First-principles data

Calculations on tetragonal thallium indium diselenide with r²SCAN+rVV10 yield a shortest In–Se bond length of 2.62 Å and a minimum Tl–Tl interatomic distance of 3.43 Å.

With r2SCAN, we obtain for Sr5Ta4O15 [P-3m1] a shortest Ta–O bond length of 1.86 Å and a shortest Sr–O bond length of 2.53 Å.